At the TASK level, interstitial oxygen near the interface between amorphous Al₂O₃ and the underlying amorphous In₃GaZn₂O₈ (2.7 Å into the amorphous In3GaZn2O8 from interface 1, bonded to 1 In + 1 O + 1 Zn at charge +1, bonded to 2 Ga + 1 In at charge -2) (remark: one site in one model; one charge is only metastable; the glass itself may hold the carrier; not converged with the cell's size; the same calculation in HSE06 missed its lab check) shows a (-1/-2) charge transition level above the VBM of amorphous In₃GaZn₂O₈ of -0.07 eV. According to HSE06, substitutional Ga on an Hf site near the amorphous HfO₂/amorphous In₃GaZn₂O₈ interface (within a-HfO₂, 5.8 Å beyond interface 2, first shell of 6 O) (remark: one site in one model; involves a charge at which the stack's own anions bond to each other; this method missed its lab check) has a (+1/-1) charge transition level above the VBM of amorphous In₃GaZn₂O₈ of 1.36 eV, a conduction band minimum of amorphous In₃GaZn₂O₈ minus the (+1/-1) charge transition level of 0.90 eV, a (+1/-1) charge transition level above the VBM of amorphous HfO₂ of 1.27 eV and a conduction band minimum of amorphous HfO₂ minus the (+1/-1) charge transition level of 4.29 eV.